Calculated properties

With r2SCAN, we obtain for an O atom (bonded to 2 Ga and 2 Zn; 3.28 Å from the defect) at interstitial H (charge -1; as H on metal; nearest metals Zn at 1.6 Å, Ga at 1.9 Å, Ga at 2.9 Å, Ga at 2.9 Å and Ga at 3.0 Å) in Ga-Zn-O in the amorphous phase (Ga:Zn at. ratio 2:1) (remark: not checked against measurements; a learned potential made the glass; usually not the lowest form at this charge; without the cell's charged background, about 0.2 eV higher per unit of positive charge; with the core hole its sign may differ) an initial-state O 1s binding-energy shift (relative to its element's mean in the defect-free film) of -0.05 eV and an initial-state O 1s binding-energy shift (relative to the same atom without the defect) of -0.20 eV. Calculations on an O atom (bonded to 1 In and 3 Zn; 3.07 Å from the defect) at an O vacancy with one H 3.2 Å away (charge -1; as H on metal; the missing O was bonded to 1 In, 1 Ga and 2 Zn; the metals nearest to the vacant site are Ga at 1.5 Å, In at 1.9 Å, Zn at 2.2 Å, In at 3.0 Å and In at 3.6 Å) in amorphous In-Ga-Zn oxide (In:Ga:Zn = 2:1:2) with r2SCAN (remark: not checked against measurements; a learned potential made the glass; metals trap two of the electrons, and in HSE06 such forms are almost never as stable as charge +1; without the cell's charged background, about 0.2 eV higher per unit of positive charge; with the core hole its sign may differ) yield an initial-state O 1s binding-energy shift (relative to its element's mean in the defect-free film) of 0.09 eV and an initial-state O 1s binding-energy shift (relative to the same atom without the defect) of -0.08 eV. With r2SCAN, we obtain for an O atom (bonded to 3 In; 2.97 Å from the defect) at an O vacancy holding one H (charge -1; as H on metal; the missing O was bonded to 2 In, 1 Ga and 1 Zn; nearest metals In at 1.7 Å, Zn at 2.2 Å, Ga at 2.3 Å, In at 3.1 Å and Ga at 3.4 Å) in amorphous In-Ga-Zn oxide (In:Ga:Zn = 2:3:1) (remark: not checked against measurements; a learned potential made the glass; it may ionize in a larger cell; metals trap two of the electrons, and in HSE06 such forms are almost never as stable as charge +1; without the cell's charged background, about 0.2 eV higher per unit of positive charge; with the core hole its sign may differ) an initial-state O 1s binding-energy shift (relative to its element's mean in the defect-free film) of -0.43 eV and an initial-state O 1s binding-energy shift (relative to the same atom without the defect) of 0.01 eV. Calculations on an O atom (bonded to 3 In; 3.28 Å from the defect) at an O vacancy holding one H (charge -1; as H on metal; the missing O was bonded to 1 In, 1 Ga and 1 Zn; nearest metals Ga at 1.6 Å, In at 1.9 Å, Zn at 1.9 Å, Ga at 3.2 Å and In at 3.5 Å) in a-InGaZnO4 cooled at a rate of 3 × 10¹² K/s with r2SCAN (remark: not checked against measurements; a learned potential made the glass; metals trap two of the electrons, and in HSE06 such forms are almost never as stable as charge +1; includes a lasting rearrangement of the glass; without the cell's charged background, about 0.2 eV higher per unit of positive charge; with the core hole its sign may differ) yield an initial-state O 1s binding-energy shift (relative to its element's mean in the defect-free film) of -0.22 eV and an initial-state O 1s binding-energy shift (relative to the same atom without the defect) of 0.07 eV. With r2SCAN, we obtain for an O atom (bonded to 2 Ga and 1 Zn; 3.65 Å from the defect) at an O vacancy (charge +2; the missing O was bonded to 2 Ga and 2 Zn; nearest metals Ga at 2.2 Å, Ga at 2.4 Å, Zn at 2.5 Å, Zn at 2.8 Å and Ga at 3.4 Å) in Ga-Zn-O in the amorphous phase (Ga:Zn at. ratio 5:1) (remark: not checked against measurements; a learned potential made the glass; without the cell's charged background, about 0.2 eV higher per unit of positive charge; with the core hole its sign may differ) an initial-state O 1s binding-energy shift (relative to its element's mean in the defect-free film) of 0.15 eV and an initial-state O 1s binding-energy shift (relative to the same atom without the defect) of 0.25 eV. With r2SCAN, we obtain for an O atom (bonded to 2 Ga and 1 Zn; 3.58 Å from the defect) at interstitial H (charge +1; as a hydroxyl; nearest metals Zn at 2.3 Å, Zn at 2.4 Å, Ga at 2.6 Å, Zn at 2.7 Å and Zn at 3.1 Å) in amorphous Ga-Zn oxide (Ga:Zn = 1:2) (remark: not checked against measurements; a learned potential made the glass; includes a lasting rearrangement of the glass; without the cell's charged background, about 0.2 eV higher per unit of positive charge; with the core hole its sign may differ) an initial-state O 1s binding-energy shift (relative to its element's mean in the defect-free film) of 0.10 eV and an initial-state O 1s binding-energy shift (relative to the same atom without the defect) of 0.11 eV. With r2SCAN, we obtain for an O atom (bonded to 3 In and 1 Ga; 2.75 Å from the defect) at interstitial H (charge +1; as a hydroxyl; nearest metals In at 2.6 Å, Ga at 2.6 Å, Ga at 2.7 Å, In at 2.9 Å and In at 2.9 Å) in In-Ga-O in the amorphous phase (In:Ga at. ratio 3:1) (remark: not checked against measurements; a learned potential made the glass; without the cell's charged background, about 0.2 eV higher per unit of positive charge; with the core hole its sign may differ) an initial-state O 1s binding-energy shift (relative to its element's mean in the defect-free film) of -0.47 eV and an initial-state O 1s binding-energy shift (relative to the same atom without the defect) of 0.08 eV. Calculations on an O atom (bonded to 4 Zn; 2.83 Å from the defect) at interstitial H (charge -1; as a hydroxyl; nearest metals Zn at 2.3 Å, Zn at 2.4 Å, Zn at 2.5 Å, In at 2.5 Å and Zn at 2.8 Å) in In-Ga-Zn oxide (amorphous, 5:1:6 metal atomic ratio) with r2SCAN (remark: not checked against measurements; a learned potential made the glass; it may ionize in a larger cell; metals trap two of the electrons, and in HSE06 such forms are almost never as stable as charge +1; without the cell's charged background, about 0.2 eV higher per unit of positive charge; with the core hole its sign may differ) yield an initial-state O 1s binding-energy shift (relative to its element's mean in the defect-free film) of 0.11 eV and an initial-state O 1s binding-energy shift (relative to the same atom without the defect) of -0.28 eV. Calculations on an O atom (bonded to 1 In and 2 Ga; 2.37 Å from the defect) at interstitial H (charge -1; as a hydroxyl; nearest metals Ga at 2.4 Å, Ga at 2.4 Å, Ga at 2.5 Å, In at 2.6 Å and Ga at 3.1 Å) in amorphous In-Ga oxide (In:Ga = 1:2) with r2SCAN (remark: not checked against measurements; a learned potential made the glass; metals trap two of the electrons, and in HSE06 such forms are almost never as stable as charge +1; includes a lasting rearrangement of the glass; without the cell's charged background, about 0.2 eV higher per unit of positive charge; with the core hole its sign may differ) yield an initial-state O 1s binding-energy shift (relative to its element's mean in the defect-free film) of -0.69 eV and an initial-state O 1s binding-energy shift (relative to the same atom without the defect) of -0.23 eV. Calculations on an O atom (bonded to 4 In; 2.65 Å from the defect) at interstitial H (charge -1; as H on metal; nearest metals In at 1.7 Å, Zn at 1.8 Å, In at 2.1 Å, In at 3.3 Å and In at 3.4 Å) in amorphous In-Zn oxide (In:Zn = 2:1) with r2SCAN (remark: not checked against measurements; a learned potential made the glass; usually not the lowest form at this charge; without the cell's charged background, about 0.2 eV higher per unit of positive charge; with the core hole its sign may differ) yield an initial-state O 1s binding-energy shift (relative to its element's mean in the defect-free film) of -0.23 eV and an initial-state O 1s binding-energy shift (relative to the same atom without the defect) of -0.07 eV. With r2SCAN, we obtain for an O atom (bonded to 1 In and 2 Ga; 2.59 Å from the defect) at an O vacancy holding one H (charge +1; as H on metal; the missing O was bonded to 4 Ga; nearest metals Ga at 1.9 Å, Ga at 2.2 Å, Ga at 2.3 Å, Ga at 2.5 Å and Ga at 3.3 Å) in In-Ga-O in the amorphous phase (In:Ga at. ratio 1:5) (remark: not checked against measurements; a learned potential made the glass; without the cell's charged background, about 0.2 eV higher per unit of positive charge; with the core hole its sign may differ) an initial-state O 1s binding-energy shift (relative to its element's mean in the defect-free film) of 0.54 eV and an initial-state O 1s binding-energy shift (relative to the same atom without the defect) of 0.22 eV. Calculations on an O atom (bonded to 3 In and 1 Ga; 2.90 Å from the defect) at an O vacancy holding two H (charge 0; as two H on metals; the missing O was bonded to 1 In and 2 Ga; nearest metals Ga at 2.0 Å, Ga at 2.1 Å, In at 2.4 Å, In at 2.9 Å and Ga at 3.6 Å) in In-Ga-O in the amorphous phase (In:Ga at. ratio 2:1) with r2SCAN (remark: not checked against measurements; a learned potential made the glass; with the core hole its sign may differ) yield an initial-state O 1s binding-energy shift (relative to its element's mean in the defect-free film) of 0.62 eV and an initial-state O 1s binding-energy shift (relative to the same atom without the defect) of 0.01 eV. Calculations on an O atom (bonded to 2 In and 1 Ga; 3.92 Å from the defect) at an O vacancy holding one H (charge -1; as H on metal; the missing O was bonded to 1 In, 1 Ga and 2 Zn; nearest metals Ga at 1.8 Å, Zn at 1.8 Å, In at 2.4 Å, Zn at 2.4 Å and Ga at 2.6 Å) in amorphous In-Ga-Zn oxide (In:Ga:Zn = 3:2:1) with r2SCAN (remark: not checked against measurements; a learned potential made the glass; it may ionize in a larger cell; metals trap two of the electrons, and in HSE06 such forms are almost never as stable as charge +1; without the cell's charged background, about 0.2 eV higher per unit of positive charge; with the core hole its sign may differ) yield an initial-state O 1s binding-energy shift (relative to its element's mean in the defect-free film) of -0.06 eV and an initial-state O 1s binding-energy shift (relative to the same atom without the defect) of 0.00 eV. Calculations on an O atom (bonded to 1 Ga and 3 Zn; 2.80 Å from the defect) at an O vacancy holding one H (charge -1; as H on metal; the missing O was bonded to 1 Ga and 2 Zn; nearest metals Ga at 1.8 Å, Zn at 1.9 Å, Zn at 2.5 Å, Ga at 2.9 Å and Zn at 3.4 Å) in amorphous In-Ga-Zn oxide (In:Ga:Zn = 1:3:6) with r2SCAN (remark: not checked against measurements; a learned potential made the glass; it may ionize in a larger cell; metals trap two of the electrons, and in HSE06 such forms are almost never as stable as charge +1; without the cell's charged background, about 0.2 eV higher per unit of positive charge; with the core hole its sign may differ) yield an initial-state O 1s binding-energy shift (relative to its element's mean in the defect-free film) of -0.14 eV and an initial-state O 1s binding-energy shift (relative to the same atom without the defect) of 0.14 eV. With r2SCAN, we obtain for an O atom (bonded to 1 Ga and 2 Zn; 3.15 Å from the defect) at an O vacancy holding one H (charge +1; as H on metal; the missing O was bonded to 2 In and 2 Zn; nearest metals Zn at 1.9 Å, Zn at 1.9 Å, In at 2.1 Å, In at 2.5 Å and Zn at 3.7 Å) in In-Ga-Zn oxide (amorphous, 3:1:1 metal atomic ratio) (remark: not checked against measurements; a learned potential made the glass; without the cell's charged background, about 0.2 eV higher per unit of positive charge; with the core hole its sign may differ) an initial-state O 1s binding-energy shift (relative to its element's mean in the defect-free film) of -0.20 eV and an initial-state O 1s binding-energy shift (relative to the same atom without the defect) of 0.17 eV. With r2SCAN, we obtain for an O atom (bonded to 1 In, 2 Ga and 1 Zn; to 1 In and 2 Ga without the defect; 3.66 Å from the defect) at an O vacancy (charge +2; the missing O was bonded to 2 Ga and 2 Zn; nearest metals Ga at 2.1 Å, Zn at 2.2 Å, Zn at 2.5 Å, Ga at 2.6 Å and Ga at 3.4 Å) in In-Ga-Zn oxide (amorphous, 1:2:1 metal atomic ratio) (remark: not checked against measurements; a learned potential made the glass; without the cell's charged background, about 0.2 eV higher per unit of positive charge; with the core hole its sign may differ) an initial-state O 1s binding-energy shift (relative to its element's mean in the defect-free film) of 0.84 eV and an initial-state O 1s binding-energy shift (relative to the same atom without the defect) of 0.61 eV. Calculations on an O atom (bonded to 1 In and 3 Zn; 3.03 Å from the defect) at interstitial H (charge +1; as a hydroxyl; nearest metals Zn at 2.4 Å, In at 2.5 Å, Zn at 2.5 Å, In at 2.6 Å and Zn at 3.0 Å) in In-Zn-O in the amorphous phase (In:Zn at. ratio 1:3) with r2SCAN (remark: not checked against measurements; a learned potential made the glass; without the cell's charged background, about 0.2 eV higher per unit of positive charge; with the core hole its sign may differ) yield an initial-state O 1s binding-energy shift (relative to its element's mean in the defect-free film) of 0.19 eV and an initial-state O 1s binding-energy shift (relative to the same atom without the defect) of 0.09 eV. Calculations on an O atom (bonded to 1 In and 3 Zn; 3.82 Å from the defect) at interstitial H (charge -1; as a hydroxyl; nearest metals Zn at 2.4 Å, Zn at 2.4 Å, In at 2.6 Å, Zn at 2.7 Å and In at 2.9 Å) in amorphous In-Zn oxide (In:Zn = 1:5) with r2SCAN (remark: not checked against measurements; a learned potential made the glass; it may ionize in a larger cell; metals trap two of the electrons, and in HSE06 such forms are almost never as stable as charge +1; without the cell's charged background, about 0.2 eV higher per unit of positive charge; with the core hole its sign may differ) yield an initial-state O 1s binding-energy shift (relative to its element's mean in the defect-free film) of 0.00 eV and an initial-state O 1s binding-energy shift (relative to the same atom without the defect) of -0.07 eV. With r2SCAN, we obtain for an O atom (bonded to 3 Ga; 2.68 Å from the defect) at interstitial H (charge -1; as a hydroxyl; nearest metals Ga at 2.4 Å, Ga at 2.4 Å, Ga at 2.6 Å, Ga at 2.6 Å and Ga at 2.6 Å) in amorphous Ga2O3 (remark: not checked against measurements; a learned potential made the glass; metals trap two of the electrons; includes a lasting rearrangement of the glass; without the cell's charged background, about 0.2 eV higher per unit of positive charge; with the core hole its sign may differ) an initial-state O 1s binding-energy shift (relative to its element's mean in the defect-free film) of -0.33 eV and an initial-state O 1s binding-energy shift (relative to the same atom without the defect) of -0.18 eV. With r2SCAN, we obtain for an O atom (bonded to 1 In and 2 Ga; 2.57 Å from the defect) at an O vacancy holding two H (charge +2; as one H on metal and a hydroxyl; the missing O was bonded to 3 Ga; nearest metals Ga at 1.5 Å, Zn at 2.9 Å, Ga at 3.0 Å, Ga at 3.0 Å and Ga at 3.0 Å) in In-Ga-Zn oxide (amorphous, 1:4:1 metal atomic ratio) (remark: not checked against measurements; a learned potential made the glass; includes a lasting rearrangement of the glass; without the cell's charged background, about 0.2 eV higher per unit of positive charge; with the core hole its sign may differ) an initial-state O 1s binding-energy shift (relative to its element's mean in the defect-free film) of 0.46 eV and an initial-state O 1s binding-energy shift (relative to the same atom without the defect) of 0.03 eV. Calculations on an O atom (bonded to 2 Ga and 1 Zn; 2.71 Å from the defect) at an O vacancy holding one H (charge +1; as H on metal; the missing O was bonded to 2 Ga and 1 Zn; nearest metals Ga at 1.5 Å, Ga at 2.1 Å, Zn at 2.3 Å, Ga at 3.3 Å and Ga at 3.4 Å) in amorphous Ga-Zn oxide (Ga:Zn = 1:1) with r2SCAN (remark: not checked against measurements; a learned potential made the glass; without the cell's charged background, about 0.2 eV higher per unit of positive charge; with the core hole its sign may differ) yield an initial-state O 1s binding-energy shift (relative to its element's mean in the defect-free film) of -0.07 eV and an initial-state O 1s binding-energy shift (relative to the same atom without the defect) of 0.14 eV. Calculations on an O atom (bonded to 1 Ga and 3 Zn; 2.49 Å from the defect) (the lower in shift of 2 such) at an O vacancy holding one H (charge +1; as H on metal; the missing O was bonded to 5 Zn; nearest metals Zn at 1.9 Å, Zn at 2.3 Å, Zn at 2.3 Å, Zn at 2.4 Å and Zn at 2.7 Å) in Ga-Zn-O in the amorphous phase (Ga:Zn at. ratio 1:5) with r2SCAN (remark: not checked against measurements; a learned potential made the glass; without the cell's charged background, about 0.2 eV higher per unit of positive charge; with the core hole its sign may differ) yield an initial-state O 1s binding-energy shift (relative to its element's mean in the defect-free film) of 0.28 eV and an initial-state O 1s binding-energy shift (relative to the same atom without the defect) of -0.14 eV. Calculations on an O atom (neighbours In at 2.11 Å (which has 5 O), In at 2.18 Å (5 O), In at 2.27 Å (6 O), In at 2.27 Å (6 O); 2.71 Å from the defect) at an O vacancy (charge 0; the missing O was bonded to 4 In; nearest metals In at 2.0 Å, In at 2.1 Å, In at 2.3 Å, In at 2.8 Å and In at 3.4 Å) in a-In2O3 with r2SCAN (remark: not checked against measurements; a learned potential made the glass; the structure isn't a minimum in HSE06; it may ionize in a larger cell; with the core hole its sign may differ) yield an initial-state O 1s binding-energy shift (relative to its element's mean in the defect-free film) of 0.61 eV and an initial-state O 1s binding-energy shift (relative to the same atom without the defect) of 0.53 eV.